β-CaGe2, r²SCAN geometry by r2SCAN + Boltzmann transport with a constant relaxation time (remark: this method missed its lab check on Hall coefficients for a constant mean free path; the mean Hall coefficient's sign depends on the scattering that is assumed) -> ordinary weak-field Hall coefficient at 295 K (negative if electron-like) (field along a) 60.9 ×10⁻¹⁰ m³/C, ordinary weak-field Hall coefficient at 295 K (negative if electron-like) (field along c) 16.3 ×10⁻¹⁰ m³/C, ordinary weak-field Hall coefficient at 295 K (negative if electron-like) (averaged over directions) 46.0 ×10⁻¹⁰ m³/C
Lu3Ni6Si2 [No. 229], r²SCAN geometry by r2SCAN + Boltzmann transport with a constant mean free path (remark: this method missed its lab check; the bands' parts of the mean Hall coefficient nearly cancel, so unequal scattering could change even its sign) -> ordinary weak-field Hall coefficient at 295 K (negative if electron-like) -13.3 ×10⁻¹⁰ m³/C
Ta2Se8I [No. 97], r²SCAN geometry by PBEsol + Boltzmann transport with a constant mean free path (remark: the same calculation in r2SCAN missed its lab check; without dispersion, so weakly bound layers or chains may lie too far apart; the mean Hall coefficient's sign depends on the scattering that is assumed; may not be converged; so anisotropic that a polycrystal's value can lie far from the mean; numerically unsure, as it hardly conducts in one direction) -> ordinary weak-field Hall coefficient at 295 K (negative if electron-like) (field along a) 184 ×10⁻¹⁰ m³/C, ordinary weak-field Hall coefficient at 295 K (negative if electron-like) (field along c) 571 ×10⁻¹⁰ m³/C, ordinary weak-field Hall coefficient at 295 K (negative if electron-like) (averaged over directions) 313 ×10⁻¹⁰ m³/C
orthorhombic Mo2NiB2, r2SCAN-relaxed structure, a < b < c by HSE06 + Boltzmann transport with a constant mean free path (remark: the same calculation in r2SCAN missed its lab check) -> ordinary weak-field Hall coefficient at 295 K (negative if electron-like) (field along a) 0.266 ×10⁻¹⁰ m³/C, ordinary weak-field Hall coefficient at 295 K (negative if electron-like) (field along b) -6.87 ×10⁻¹⁰ m³/C, ordinary weak-field Hall coefficient at 295 K (negative if electron-like) (field along c) 2.64 ×10⁻¹⁰ m³/C, ordinary weak-field Hall coefficient at 295 K (negative if electron-like) (averaged over directions) -1.32 ×10⁻¹⁰ m³/C
PdP3 [No. 204], r²SCAN geometry by HSE06 + Boltzmann transport with a constant relaxation time (remark: the same calculation in r2SCAN missed its lab check on Hall coefficients for a constant mean free path) -> ordinary weak-field Hall coefficient at 295 K (negative if electron-like) 4.79 ×10⁻¹⁰ m³/C
PtCd [P4/mmm], r2SCAN structure by HSE06 + Boltzmann transport with a constant mean free path (remark: the same calculation in r2SCAN missed its lab check; the mean Hall coefficient's sign depends on the scattering that is assumed) -> ordinary weak-field Hall coefficient at 295 K (negative if electron-like) (field along a) -0.649 ×10⁻¹⁰ m³/C, ordinary weak-field Hall coefficient at 295 K (negative if electron-like) (field along c) 3.12 ×10⁻¹⁰ m³/C, ordinary weak-field Hall coefficient at 295 K (negative if electron-like) (averaged over directions) 0.609 ×10⁻¹⁰ m³/C
Lu3Cu3Ga8 [No. 71], r2SCAN-relaxed structure, a < b < c by LAK + Boltzmann transport with a constant relaxation time (remark: the same calculation in r2SCAN missed its lab check on Hall coefficients for a constant mean free path; the mean Hall coefficient's sign depends on the scattering that is assumed) -> ordinary weak-field Hall coefficient at 295 K (negative if electron-like) (field along a) 0.437 ×10⁻¹⁰ m³/C, ordinary weak-field Hall coefficient at 295 K (negative if electron-like) (field along b) -0.737 ×10⁻¹⁰ m³/C, ordinary weak-field Hall coefficient at 295 K (negative if electron-like) (field along c) 9.76 ×10⁻¹⁰ m³/C, ordinary weak-field Hall coefficient at 295 K (negative if electron-like) (averaged over directions) 3.15 ×10⁻¹⁰ m³/C
Mo5Ge3C [P63/mcm], r2SCAN structure by r2SCAN + Boltzmann transport with a constant relaxation time (remark: this method missed its lab check on Hall coefficients for a constant mean free path; so anisotropic that a polycrystal's value can lie far from the mean) -> ordinary weak-field Hall coefficient at 295 K (negative if electron-like) (field along a) 0.526 ×10⁻¹⁰ m³/C, ordinary weak-field Hall coefficient at 295 K (negative if electron-like) (field along c) -4.66 ×10⁻¹⁰ m³/C, ordinary weak-field Hall coefficient at 295 K (negative if electron-like) (averaged over directions) -1.20 ×10⁻¹⁰ m³/C
SnNb3S6 [No. 182], r²SCAN geometry by r2SCAN with spin–orbit coupling + Boltzmann transport with a constant mean free path (remark: the same calculation in r2SCAN missed its lab check; so anisotropic that a polycrystal's value can lie far from the mean) -> ordinary weak-field Hall coefficient at 295 K (negative if electron-like) (field along a) 8.06 ×10⁻¹⁰ m³/C, ordinary weak-field Hall coefficient at 295 K (negative if electron-like) (field along c) 15.7 ×10⁻¹⁰ m³/C, ordinary weak-field Hall coefficient at 295 K (negative if electron-like) (averaged over directions) 10.6 ×10⁻¹⁰ m³/C
cubic ReO3, r²SCAN geometry by r2SCAN + Boltzmann transport with a constant mean free path (remark: this method missed its lab check) -> ordinary weak-field Hall coefficient at 295 K (negative if electron-like) -2.46 ×10⁻¹⁰ m³/C
Ba5Al5Pb [No. 187], r²SCAN geometry by r2SCAN + Boltzmann transport with a constant mean free path (remark: this method missed its lab check) -> ordinary weak-field Hall coefficient at 295 K (negative if electron-like) (field along a) 12.2 ×10⁻¹⁰ m³/C, ordinary weak-field Hall coefficient at 295 K (negative if electron-like) (field along c) -2.29 ×10⁻¹⁰ m³/C, ordinary weak-field Hall coefficient at 295 K (negative if electron-like) (averaged over directions) 7.35 ×10⁻¹⁰ m³/C
YRhSn [No. 189], r²SCAN geometry by HSE06 + Boltzmann transport with a constant relaxation time (remark: the same calculation in r2SCAN missed its lab check on Hall coefficients for a constant mean free path; a component's sign depends on the scattering that is assumed; so anisotropic that a polycrystal's value can lie far from the mean) -> ordinary weak-field Hall coefficient at 295 K (negative if electron-like) (field along a) 2.58 ×10⁻¹⁰ m³/C, ordinary weak-field Hall coefficient at 295 K (negative if electron-like) (field along c) 10.7 ×10⁻¹⁰ m³/C, ordinary weak-field Hall coefficient at 295 K (negative if electron-like) (averaged over directions) 5.28 ×10⁻¹⁰ m³/C
L12 Ni3Sn by PBEsol + Boltzmann transport with electron-phonon scattering (remark: the same calculation in r2SCAN missed its lab check on Hall coefficients for a constant mean free path) -> ordinary weak-field Hall coefficient at 295 K (negative if electron-like) -22.6 ×10⁻¹⁰ m³/C, phonon-limited Hall mobility at 295 K 69 cm²/(V s)
Li2PtIn [No. 216], r²SCAN geometry by PBEsol + Boltzmann transport with a constant mean free path (remark: the same calculation in r2SCAN missed its lab check; the mean Hall coefficient's sign depends on the scattering that is assumed) -> ordinary weak-field Hall coefficient at 295 K (negative if electron-like) -0.207 ×10⁻¹⁰ m³/C
h-ZrRuP [P-62m], r2SCAN structure by LAK + Boltzmann transport with a constant mean free path (remark: the same calculation in r2SCAN missed its lab check; a component's sign depends on the scattering that is assumed; so anisotropic that a polycrystal's value can lie far from the mean) -> ordinary weak-field Hall coefficient at 295 K (negative if electron-like) (field along a) -0.020 ×10⁻¹⁰ m³/C, ordinary weak-field Hall coefficient at 295 K (negative if electron-like) (field along c) 17.3 ×10⁻¹⁰ m³/C, ordinary weak-field Hall coefficient at 295 K (negative if electron-like) (averaged over directions) 5.77 ×10⁻¹⁰ m³/C
Pd5TlSe [No. 123], r²SCAN geometry by LAK + Boltzmann transport with a constant relaxation time (remark: the same calculation in r2SCAN missed its lab check on Hall coefficients for a constant mean free path) -> ordinary weak-field Hall coefficient at 295 K (negative if electron-like) (field along a) -2.83 ×10⁻¹⁰ m³/C, ordinary weak-field Hall coefficient at 295 K (negative if electron-like) (field along c) -3.27 ×10⁻¹⁰ m³/C, ordinary weak-field Hall coefficient at 295 K (negative if electron-like) (averaged over directions) -2.98 ×10⁻¹⁰ m³/C